DFT results

When the reaction Al(iPr-amd)(CH3)2* → Al(iPr-amd)(CH3)* + CH3* on Al-terminated Ni2Al3(10-11) (iPr-amd: N,N'-diisopropylacetamidinate) is calculated with harmonic transition-state theory on RPBE//rev-vdW-DF2 (remark: the barrier may be too low, as DFT didn't follow the whole path; the barrier may be far too high, as the path may not begin at the reactant's lowest pose; the reactant is unbound in this method, so this means little), the log₁₀ of the forward rate constant k_f (s⁻¹) at 200 °C is 11.1, the log₁₀ of the forward rate constant k_f (s⁻¹) at 300 °C is 11.7 and the log₁₀ of the forward rate constant k_f (s⁻¹) at 400 °C is 12.0.

When the step Ir(1,5-COD)(Cp)* ⟶ Ir(cyclo[CCHCHCHCH])(1,5-COD)* + H* on the (211) surface of Ir (cod: 1,5-cyclooctadiene) is calculated with harmonic transition-state theory on optB88-vdW//rev-vdW-DF2 (remark: the same calculation in rev-vdW-DF2 missed its lab check on barriers; an adsorbate's ring lies on the surface, and has nearly left its metal; the barrier may be far too high, as the path may not begin at the reactant's lowest pose; DFT didn't follow the whole path), the log₁₀ of the forward rate constant k_f (s⁻¹) at 200 °C is 0.2, the log₁₀ of the forward rate constant k_f (s⁻¹) at 300 °C is 2.3, the log₁₀ of the forward rate constant k_f (s⁻¹) at 400 °C is 3.8 and the log10 k_b (s⁻¹ per site, unit coverages) at 300 °C is -10.7.

When the reaction W((CH3)3CN)2(N(CH3)2)2* → W((CH3)3CN)(N(CH3)2)2* + (CH3)3CN* on W(110) is calculated with harmonic transition-state theory on r²SCAN+rVV10//rev-vdW-DF2 (remark: the same calculation in rev-vdW-DF2 missed its lab check on barriers), the log₁₀ of the forward rate constant k_f (s⁻¹) at 200 °C is 8.2, the log₁₀ of the forward rate constant k_f (s⁻¹) at 300 °C is 9.2, the log₁₀ of the forward rate constant k_f (s⁻¹) at 400 °C is 9.8, the log10 k_b (s⁻¹ per site, unit coverages) at 300 °C is -9.2 and the log10 of the probability of reaction per surface impingement from the gas at 300 °C is 0.0.

We ran harmonic transition-state theory on rev-vdW-DF2 on the dissociation of adsorbed HCOOH into adsorbed HCOO and H on I-precovered Mo(321) (5.4 I atoms per nm²) (surface cell area 1.11 nm²) (remark: this method missed its lab check on clean surfaces' barriers; the layer rearranges into a higher form than its reference, and a lower one may exist) and found that its log₁₀ of the forward rate constant k_f (s⁻¹) at 200 °C is 11.3, its log₁₀ of the forward rate constant k_f (s⁻¹) at 300 °C is 11.8, its log₁₀ of the forward rate constant k_f (s⁻¹) at 400 °C is 12.0 and its log10 k_b (s⁻¹ per site, unit coverages) at 300 °C is 0.1.

We ran harmonic transition-state theory on r²SCAN+rVV10//rev-vdW-DF2 on the decomposition of MoOBr2* into MoBr2* and O* over the Mo/Si-terminated (110) facet of MoSi2 in its tetragonal phase (remark: the same calculation in rev-vdW-DF2 missed its lab check on barriers) and found that its log₁₀ of the forward rate constant k_f (s⁻¹) at 200 °C is 3.5, its log₁₀ of the forward rate constant k_f (s⁻¹) at 300 °C is 5.2, its log₁₀ of the forward rate constant k_f (s⁻¹) at 400 °C is 6.4 and its log10 k_b (s⁻¹ per site, unit coverages) at 300 °C is 7.2.

When the reaction Al(CH3CH(CH2)CH3)(dmap)* → Al(dmap)* + CH3CH(CH2)CH3* on Al/Cu-terminated η2-CuAl(001) (axes b < c < a) (dmap: 1-dimethylamino-2-propoxide) is calculated with harmonic transition-state theory on rev-vdW-DF2 (remark: this method missed its lab check on barriers), the log₁₀ of the forward rate constant k_f (s⁻¹) at 200 °C is 3.9, the log₁₀ of the forward rate constant k_f (s⁻¹) at 300 °C is 5.5, the log₁₀ of the forward rate constant k_f (s⁻¹) at 400 °C is 6.6 and the log10 k_b (s⁻¹ per site, unit coverages) at 300 °C is 4.4.

We ran harmonic transition-state theory on RPBE//rev-vdW-DF2 on decomposition of surface-bound SiH2OC(CH3)(CHC(CH3)(O)) to adsorbed acetylacetonate and adsorbed SiH2 on ruthenium (10-11) (acac: acetylacetonate) (remark: the barrier may be too low, as DFT didn't follow the whole path) and found that its log₁₀ of the forward rate constant k_f (s⁻¹) at 200 °C is 12.5, its log₁₀ of the forward rate constant k_f (s⁻¹) at 300 °C is 12.6 and its log₁₀ of the forward rate constant k_f (s⁻¹) at 400 °C is 12.7.

We ran harmonic transition-state theory on r²SCAN+rVV10//rev-vdW-DF2 on the reaction SiHCl3* → SiCl3* + H* on Si-terminated tetragonal WSi2(112) precovered with 4.0 N(CH3)2 per nm² (1.24 nm² cell) (remark: the same calculation in rev-vdW-DF2 missed its lab check on clean surfaces' barriers; the barrier may be too low, as DFT didn't follow the whole path; may be too fast, as any rise to the separated fragments isn't counted) and found that its log₁₀ of the forward rate constant k_f (s⁻¹) at 200 °C is 2.8, its log₁₀ of the forward rate constant k_f (s⁻¹) at 300 °C is 4.5, its log₁₀ of the forward rate constant k_f (s⁻¹) at 400 °C is 5.7 and its log10(reaction probability per collision from the gas) at 300 °C, site blocking by the layer ignored is -8.4.

When the reaction RhCp(CO)2* → RhCp(CO)* + CO* on Rh(100) is calculated with harmonic transition-state theory on RPBE//rev-vdW-DF2 (remark: an adsorbate's ring lies on the surface, and has nearly left its metal), the log₁₀ of the forward rate constant k_f (s⁻¹) at 200 °C is 11.4, the log₁₀ of the forward rate constant k_f (s⁻¹) at 300 °C is 11.7 and the log₁₀ of the forward rate constant k_f (s⁻¹) at 400 °C is 11.9.

When the reaction Al(iPr-amd)I* → Al(iPr-amd)* + I* on Al/Cu-terminated θ-CuAl2(101) (iPr-amd: N,N'-diisopropylacetamidinate) is calculated with harmonic transition-state theory on optB88-vdW//rev-vdW-DF2 (remark: the same calculation in rev-vdW-DF2 missed its lab check on barriers), the log₁₀ of the forward rate constant k_f (s⁻¹) at 200 °C is 12.5, the log₁₀ of the forward rate constant k_f (s⁻¹) at 300 °C is 12.9, the log₁₀ of the forward rate constant k_f (s⁻¹) at 400 °C is 13.1 and the log10 k_b (s⁻¹ per site, unit coverages) at 300 °C is 13.1.

We ran harmonic transition-state theory on RPBE//rev-vdW-DF2 on the reaction NiCp(NO)* → Ni(cyclo[CCHCHCHCH])(NO)* + H* on Ni/Si-terminated NiSi(010) (axes b < a < c) and found that its log₁₀ of the forward rate constant k_f (s⁻¹) at 200 °C is -2.7, its log₁₀ of the forward rate constant k_f (s⁻¹) at 300 °C is -0.1, its log₁₀ of the forward rate constant k_f (s⁻¹) at 400 °C is 1.8 and its log10 of the probability of reaction per surface impingement from the gas at 300 °C is -6.2.

We ran harmonic transition-state theory on RPBE//rev-vdW-DF2 on the reaction Al(N(CH3)2)2(Cp)* → Al(N(CH3)2)(Cp)* + N(CH3)2* on Al/Ru-terminated RuAl(110) (remark: an adsorbate's ring lies on the surface, and has nearly left its metal) and found that its log₁₀ of the forward rate constant k_f (s⁻¹) at 200 °C is 1.3, its log₁₀ of the forward rate constant k_f (s⁻¹) at 300 °C is 3.4, its log₁₀ of the forward rate constant k_f (s⁻¹) at 400 °C is 4.9 and its log10 k_b (s⁻¹ per site, unit coverages) at 300 °C is 7.2.